{"compound": "ordered MgGeP₀.₅Sb₀.₅As", "space_group": "C2", "method": "PET-OMat-S (machine-learned potential)", "shear sound speed (polycrystalline) [km s⁻¹]": 2.473, "θ_D from elastic constants [K]": 276.2}
{"compound": "Ag3AuSn4", "space_group": "Cmce", "method": "SevenNet-l3i5 (machine-learned potential)", "shear sound speed (polycrystalline) [km s⁻¹]": 1.060, "θ_D from elastic constants [K]": 124.6}
{"compound": "Al3GaBi4S8", "space_group": "P-1", "method": "MACE-MPA-0 (machine-learned potential)", "shear sound speed (polycrystalline) [km s⁻¹]": 2.110, "θ_D from elastic constants [K]": 249.6}
{"compound": "Ta2Cr3Mn", "space_group": "Cmmm", "method": "PET-OMat-S (machine-learned potential)", "shear sound speed (polycrystalline) [km s⁻¹]": 2.763, "θ_D from elastic constants [K]": 377.7}
{"compound": "Nb₂VCr", "space_group": "C2", "method": "PBEsol", "shear sound speed (polycrystalline) [km s⁻¹]": 2.118, "θ_D from elastic constants [K]": 291.0}
{"compound": "Rh2Cu3Ni3Pd4", "space_group": "I4/mmm", "method": "PET-OMat-S (machine-learned potential)", "shear sound speed (polycrystalline) [km s⁻¹]": 2.458, "θ_D from elastic constants [K]": 347.2}